Relaxed structures from a DFT study of a C vacancy near the interface of SiO2 on 4H-SiC(1-100)

They can include metastable forms and reference structures, such as a clean host or a free molecule. Learned potentials proposed many of the starting structures, and made any amorphous part.

A periodic cell (C159H8O138Si224, charge +1, net moment 1 μB), relaxed in HSE06:
529
Lattice="12.3112 10.0772 0 -12.3112 10.0772 0 -0.1149 0.7693 25.09" pbc="T T T"
Si -4.673 5.187 0.197
Si 4.526 5.271 0.187
C -4.537 7.104 0.221
C 7.77 7.055 0.207
C -7.684 7.218 0.167
C 4.619 7.18 0.166
H -9.267 10.039 0.192
H 3.051 10.025 0.185
Si -4.676 15.226 0.176
Si 4.548 15.371 0.18
C 1.511 17.275 0.246
Si 1.482 5.295 0.331
C 1.499 7.181 0.259
Si -1.525 15.215 0.322
Si 1.508 15.385 0.319
Si -1.559 5.172 0.366
C -1.567 7.074 0.391
C -1.556 17.116 0.372
Si -2.653 12.792 0.743
Si 3.003 2.791 1.137
C -3.15 4.554 1.139
Si -9.243 7.769 1.142
Si -6.135 7.772 1.08
Si 3.068 7.758 1.143
Si 6.177 7.765 1.063
Si 6.118 12.772 1.147
Si 3.069 12.872 1.126
C -6.215 14.635 1.086
C -3.154 14.572 1.071
C 6.092 14.665 1.06
Si -3.118 2.702 1.237
Si -0.022 2.657 1.173
C -0.011 4.546 1.188
C 3.038 4.677 1.201
Si 9.224 7.746 1.203
Si -3.094 7.775 1.237
Si -0.015 7.765 1.205
C -9.262 9.638 1.214
C -0.054 9.637 1.22
C 3.061 9.626 1.208
C 6.181 9.648 1.172
C 9.2 9.646 1.191
C -6.131 9.68 1.196
Si 0.064 12.741 1.158
Si -6.299 12.792 1.197
C 0.022 14.625 1.176
C 3.06 14.768 1.19
Si -0.019 17.841 1.186
C -0.069 19.72 1.206
C -3.121 9.701 1.274
C 1.522 2.091 2.045
Si 4.61 10.28 2.031
C -7.788 12.176 2.039
C 1.586 12.17 2.043
C 4.579 12.181 2.012
C -1.566 2.082 2.083
Si -10.814 10.274 2.055
Si -7.731 10.277 2.053
Si -1.544 10.266 2.137
Si 1.527 10.277 2.059
Si 7.677 10.264 2.099
Si 10.727 10.261 2.105
C -1.484 12.142 2.055
C 7.648 12.164 2.078
Si -4.666 10.217 2.152
O -4.939 12.059 2.233
Si -6.193 5.216 2.884
Si -3.125 5.213 2.928
Si 6.105 5.222 2.89
C -6.158 7.123 2.87
C 3.06 7.137 2.93
C 6.153 7.11 2.861
Si -3.121 15.243 2.876
Si -0.012 15.281 2.943
C -3.101 17.151 2.942
C -0.018 17.179 2.944
C 3.061 17.22 2.927
Si -0.026 5.203 2.961
Si 3.043 5.254 2.963
C -3.1 7.113 2.974
C -0.019 7.103 2.959
Si 3.057 15.331 2.954
Si -1.569 2.703 3.843
Si 1.505 2.708 3.829
C -4.661 4.596 3.809
C -1.58 4.592 3.825
C 4.585 4.6 3.816
Si -7.708 7.748 3.799
Si -4.646 7.725 3.833
Si 1.52 7.748 3.837
Si 7.674 7.725 3.808
Si 4.608 7.753 3.792
C -10.81 9.635 3.829
C -7.718 9.64 3.822
C 1.513 9.636 3.833
C 4.605 9.639 3.81
C 7.677 9.614 3.849
Si -7.764 12.794 3.831
Si -1.557 12.781 3.797
Si 1.531 12.786 3.818
Si 4.583 12.786 3.803
Si 7.659 12.782 3.836
C -4.667 14.626 3.765
C -1.578 14.658 3.794
C 1.521 14.675 3.842
C 4.594 14.679 3.811
Si -1.562 17.797 3.833
Si 1.516 17.823 3.83
C 1.512 4.596 3.852
Si -1.552 7.728 3.856
C -4.651 9.636 3.882
C -1.559 9.618 3.879
C 10.737 9.612 3.856
Si -4.689 12.773 3.883
Si -0.034 0.179 4.727
C -0.032 2.078 4.715
Si -3.093 10.249 4.747
Si -9.272 10.259 4.713
Si -6.205 10.257 4.741
Si -0.014 10.263 4.736
Si 3.06 10.262 4.707
Si 6.133 10.26 4.711
Si 9.208 10.254 4.737
C -3.121 12.144 4.663
C -9.277 12.155 4.713
C -6.214 12.152 4.704
C -0.028 12.159 4.697
C 3.056 12.157 4.704
C 6.121 12.154 4.694
C 9.204 12.153 4.721
Si -4.65 5.222 5.593
Si -1.573 5.222 5.605
Si 1.504 5.226 5.626
Si 4.585 5.229 5.593
C -7.712 7.122 5.58
C -4.644 7.119 5.602
C -1.562 7.113 5.621
C 1.514 7.12 5.615
C 4.599 7.122 5.575
C 7.669 7.1 5.578
Si -4.649 15.288 5.579
Si -1.572 15.296 5.581
Si 1.51 15.302 5.616
Si 4.591 15.301 5.589
C -1.563 17.184 5.603
C 1.513 17.196 5.609
Si -0.039 2.704 6.489
Si 3.034 2.705 6.484
C -3.106 4.593 6.484
C -0.043 4.593 6.502
C 3.051 4.594 6.499
Si -6.181 7.739 6.485
Si -3.101 7.739 6.5
Si -0.027 7.74 6.511
Si 3.061 7.742 6.489
Si 6.137 7.739 6.471
C -9.268 9.628 6.485
C -6.185 9.628 6.495
C -3.097 9.631 6.508
C -0.024 9.628 6.503
C 3.052 9.629 6.481
C 6.136 9.626 6.479
C 9.213 9.623 6.502
Si -6.195 12.781 6.477
Si -3.105 12.779 6.476
Si -0.033 12.783 6.472
Si 3.047 12.781 6.473
Si 6.127 12.778 6.461
Si 9.209 12.779 6.495
C -6.19 14.665 6.458
C -3.106 14.662 6.464
C -0.044 14.671 6.486
C 3.054 14.672 6.494
C 6.122 14.667 6.466
Si -3.102 17.812 6.485
Si -0.032 17.814 6.501
Si 3.057 17.815 6.488
C -0.033 19.703 6.497
C -7.729 12.151 7.328
C -4.647 12.153 7.341
C 1.496 12.155 7.349
C 4.591 12.152 7.324
C -1.563 2.084 7.396
C 1.491 2.076 7.36
Si -10.81 10.258 7.379
Si -7.73 10.256 7.365
Si -4.64 10.259 7.377
Si -1.555 10.263 7.397
Si 1.512 10.261 7.378
Si 4.594 10.257 7.354
Si 7.674 10.259 7.371
Si 10.749 10.261 7.396
C -1.565 12.161 7.373
C 7.665 12.153 7.352
C -6.168 7.113 8.248
C 6.145 7.113 8.238
Si -6.188 15.301 8.231
Si 6.122 15.298 8.236
Si -3.103 5.225 8.265
Si -0.051 5.223 8.286
Si 3.052 5.222 8.286
C -3.101 7.119 8.27
C -0.037 7.116 8.291
C 3.062 7.115 8.27
Si -3.102 15.301 8.253
Si -0.051 15.3 8.273
Si 3.053 15.297 8.281
C -3.101 17.192 8.258
C -0.04 17.192 8.282
C 3.06 17.192 8.27
Si 1.483 2.695 9.129
C -4.656 4.592 9.093
C 1.488 4.585 9.148
Si -7.692 7.728 9.145
Si 4.624 7.73 9.14
Si 7.676 7.746 9.146
C -7.718 9.612 9.123
C -4.631 9.631 9.142
C 4.598 9.613 9.117
C 7.682 9.63 9.139
Si -7.721 12.781 9.081
Si -4.646 12.783 9.115
Si 1.486 12.773 9.119
Si 4.593 12.779 9.076
Si 7.663 12.782 9.12
C -4.654 14.669 9.084
C 1.486 14.663 9.14
Si -1.561 2.71 9.186
C -1.585 4.603 9.21
C 4.609 4.592 9.161
Si -4.637 7.745 9.153
Si -1.58 7.746 9.186
Si 1.514 7.741 9.155
C -10.813 9.626 9.154
C -1.554 9.636 9.172
C 1.503 9.628 9.153
C 10.756 9.634 9.172
Si -1.562 12.788 9.172
C -1.586 14.678 9.197
C 4.607 14.669 9.163
Si -1.582 17.822 9.179
Si 1.51 17.817 9.151
C -9.261 12.121 9.906
C -6.201 12.145 9.946
C 3.051 12.121 9.901
Si -9.255 10.224 10.008
Si 3.062 10.225 10.004
Si -6.184 10.262 9.989
Si -3.093 10.272 10.043
Si 6.13 10.262 9.987
Si 9.217 10.272 10.042
C 6.109 12.145 9.95
C -3.115 12.155 10.007
C 9.195 12.155 10.015
C -0.017 2.095 10.105
Si -0.022 10.268 10.082
C -0.018 12.172 10.093
Si -0.025 20.344 10.084
Si -4.664 5.232 10.84
Si -4.663 15.31 10.833
Si 1.479 5.233 10.916
C -7.647 7.111 10.926
C -4.632 7.132 10.932
C 1.517 7.124 10.929
C 4.667 7.112 10.922
C 7.68 7.131 10.926
Si 1.478 15.31 10.909
C 1.515 17.2 10.925
Si 4.648 5.219 10.974
Si -1.597 5.255 11.018
C -1.602 7.149 10.99
Si -1.597 15.331 11.008
Si 4.646 15.295 10.975
C -1.604 17.225 10.983
Si -9.278 12.775 11.603
Si 3.034 12.774 11.598
C 3.033 4.586 11.732
Si -6.244 12.752 11.7
Si 6.066 12.752 11.702
C 3.03 14.662 11.729
C -3.194 4.563 11.777
Si 3.111 7.695 11.767
Si -6.137 7.805 11.826
Si -0.032 7.76 11.806
Si 6.177 7.805 11.824
C -9.238 9.566 11.787
C 3.076 9.567 11.784
C -6.174 9.678 11.752
C -3.09 9.697 11.83
C 6.139 9.678 11.75
C 9.221 9.695 11.829
Si -3.102 12.762 11.78
Si 9.208 12.761 11.786
C -6.103 14.624 11.84
C -3.193 14.64 11.769
C 6.205 14.624 11.844
Si -0.034 17.836 11.802
Si 3.107 17.771 11.768
Si -0.015 2.75 11.921
C -0.048 4.647 11.924
Si -3.139 7.82 11.869
C -0.019 9.625 11.877
Si -0.015 12.828 11.911
C -0.05 14.723 11.915
Si -3.14 17.896 11.866
C -0.02 19.7 11.878
C 1.614 2.05 12.645
Si -7.72 10.279 12.641
Si 4.592 10.28 12.639
C 1.613 12.127 12.639
C -7.797 12.169 12.576
C -4.708 12.2 12.62
C 4.512 12.168 12.576
C 7.602 12.199 12.624
C -1.578 2.086 12.707
Si -10.743 10.22 12.684
Si 1.571 10.221 12.68
Si -4.663 10.334 12.66
Si 7.648 10.333 12.659
C -1.577 12.165 12.699
Si -1.549 10.294 12.786
Si 10.761 10.291 12.786
O -3.62 4.942 13.128
O -3.617 15.021 13.12
O 3.284 6.922 13.217
O 3.275 16.998 13.217
O -0.079 7.099 13.304
O -0.083 17.174 13.299
Si 2.987 5.334 13.436
Si 2.981 15.409 13.434
O -5.927 7.509 13.453
O 6.387 7.508 13.45
O -3.344 7.57 13.498
Si -5.157 14.525 13.503
Si 7.151 14.521 13.507
O -3.343 17.646 13.495
Si 0.079 5.506 13.612
Si 0.073 15.58 13.606
H -1.647 2.475 13.731
H -1.645 12.558 13.722
O 2.123 2.526 13.923
O 2.118 12.604 13.918
O -4.995 12.914 13.857
O 7.312 12.911 13.861
H -7.68 9.829 14.046
H 4.633 9.828 14.044
Si -8.549 12.857 14.11
Si 3.758 12.856 14.11
O 1.563 5.248 14.178
O -10.58 9.715 14.212
O -4.703 9.731 14.173
O 1.734 9.717 14.209
O 7.609 9.731 14.172
O 1.556 15.322 14.174
O 4 4.403 14.307
Si -4.656 8.105 14.325
Si 7.656 8.106 14.325
O 3.994 14.48 14.306
O -1.487 9.842 14.36
O 10.821 9.832 14.358
O -5.684 5.12 14.839
O -0.918 5.091 14.809
O -5.679 15.199 14.837
O -0.925 15.166 14.802
O -8.114 12.167 15.476
O 4.19 12.168 15.477
O 2.794 7.748 15.741
Si 1.767 9.009 15.658
O 2.795 17.823 15.743
Si 1.766 19.083 15.66
O -4.656 7.836 15.918
O 7.657 7.841 15.919
Si -1.122 9.427 15.889
Si -1.122 19.502 15.888
O 0.24 8.544 15.955
O 0.239 18.614 15.956
Si -0.963 4.691 16.376
Si -0.968 14.767 16.369
Si -6.2 15.246 16.363
Si 6.111 15.242 16.366
O -1.286 3.108 16.465
O -7.229 6.415 16.454
O 5.077 6.415 16.453
O -1.288 13.184 16.458
O -2.351 8.686 16.598
O -2.353 18.774 16.605
O -10.016 10.104 16.739
O 2.294 10.108 16.737
Si -8.317 7.533 16.826
Si 3.989 7.532 16.828
O -0.801 10.708 16.8
O 11.522 10.71 16.785
Si -8.103 12.922 16.908
Si 4.204 12.921 16.91
O -6.816 13.87 16.945
O 5.49 13.869 16.947
O 2.965 3.858 17.101
O 0.464 4.934 17.14
O -2.168 5.462 17.104
O -7.677 9.03 17.08
O 4.629 9.027 17.087
O 2.962 13.935 17.103
O 0.459 15.011 17.132
O -2.172 15.539 17.098
O -4.872 5.269 17.227
Si -3.802 8.363 17.23
Si 8.506 8.37 17.233
O -4.875 15.354 17.228
Si -0.606 2.042 17.471
Si -0.611 12.123 17.472
O 0.942 2.431 17.715
Si -8.707 10.157 17.703
Si 3.599 10.156 17.707
O 0.937 12.51 17.717
Si 1.543 3.929 17.839
Si 1.538 14.01 17.839
O 4.194 11.65 17.918
O -8.113 11.651 17.915
Si -3.512 5.54 17.999
O -4.522 9.649 17.961
O 7.781 9.653 17.968
Si -3.513 15.624 17.997
O 3.256 7.115 18.217
O 3.269 17.195 18.218
O -3.644 7.148 18.326
O -3.642 17.23 18.326
O -1.266 2.137 18.934
O -1.271 12.237 18.935
O -3.442 4.379 19.146
O -3.443 14.464 19.146
O -9.106 9.613 19.177
O 3.191 9.61 19.178
O 1.818 4.333 19.378
O 1.808 14.423 19.375
Si -8.97 8.038 19.549
Si 3.327 8.034 19.55
Si -4.291 10.22 19.494
Si 8.009 10.222 19.505
O -2.725 9.801 19.641
O 9.577 9.804 19.646
O -4.419 11.879 19.777
O 7.883 11.883 19.796
O -7.498 7.793 20.158
O 4.801 7.788 20.154
Si -3.759 13.345 20.304
Si 8.555 13.35 20.318
O -0.626 8.189 20.397
O -0.616 18.262 20.379
Si -1.033 2.176 20.534
O 2.071 7.647 20.463
O -5.302 9.341 20.466
O 6.996 9.333 20.47
Si -1.03 12.275 20.534
O 2.088 17.727 20.461
Si -1.643 9.414 20.77
Si -1.649 19.47 20.764
Si 1.208 4.347 20.871
Si 1.216 14.441 20.876
O 0.197 3.097 21.018
O 0.195 13.197 21.025
O -2.405 2.82 21.09
O 0.403 5.751 21.052
Si 0.612 7.359 21.079
Si -6.204 8.097 21.063
Si 6.095 8.087 21.064
O 11.517 10.74 21.068
O -0.784 10.761 21.061
O -2.41 12.908 21.091
O 0.416 15.846 21.069
Si 0.627 17.453 21.077
O 6.919 6.695 21.247
O -5.379 6.71 21.254
O -4.542 14.268 21.43
O 7.806 14.301 21.445
O 2.448 14.242 21.948
O 2.431 4.15 21.957
O 9.667 8.975 21.961
O -2.633 9.053 21.991
Si -4.505 5.689 22.171
Si -4.532 15.733 22.154
O -3.085 6.5 22.386
O -3.092 16.501 22.368
O -6.815 8.392 22.527
O 5.476 8.355 22.529
O 0.639 7.87 22.601
O 0.664 18.001 22.586
Si -2.95 7.964 23.101
Si -2.946 17.967 23.079
O -9.348 9.043 23.157
O 2.931 8.989 23.156
Si 2.74 4.504 23.502
Si 2.765 14.604 23.493
Si 4.475 8.936 23.626
Si -7.809 8.969 23.63
O -4.992 5.506 23.723
Si 1.401 8.785 23.665
O -11.536 10.325 23.706
O 0.722 10.279 23.692
O -5.02 15.525 23.709
Si 1.429 18.901 23.66
O 4.098 5.403 23.775
O -7.271 10.531 23.766
O 4.974 10.494 23.763
O 4.108 15.527 23.759
O 1.463 5.415 23.93
O 7.991 8.225 23.924
O 7.656 10.975 23.878
O 10.499 10.954 23.913
O 1.481 15.511 23.916
H -1.615 5.551 24.039
O -4.322 8.316 23.951
O -1.831 11.129 24.015
O -4.59 11.174 23.953
H -1.56 15.628 23.988
O -1.678 8.188 24.089
O -1.672 18.198 24.06
Si -0.326 1.049 24.582
O 2.868 3.261 24.585
Si -0.295 11.138 24.605
Si -6.092 11.226 24.605
Si 6.183 11.194 24.571
Si 9.076 11.286 24.619
O 2.903 13.362 24.57
O -0.092 2.665 24.786
Si -3.219 11.471 24.789
O 0.048 12.731 24.782
O 5.977 12.802 24.763
O 9.086 12.906 24.831
O -6.27 12.839 24.852
